Simulation summary

formula & space group & method & λ \\
\hline
Ti2AuC & P63/mmc & linear response in PBEsol & 0.56 \\